With HSE06, we obtain for BaSiCl4F2 (I4/mmm) a computed band-gap energy of 5.49 eV.
Calculations on Ga4NP2As (P-4m2) with HSE06 yield a computed band-gap energy of 1.08 eV.